DFT results

crystal  symmetry  functional  volume at 300 K with vibrations by r2SCAN [Å³ per atom]
Y4Ga2O9  P21/c, monoclinic  r2SCAN, at 300 K with vibrations  14.15
MgCu6Zn5  P-3m1  r2SCAN, at 300 K with vibrations  13.05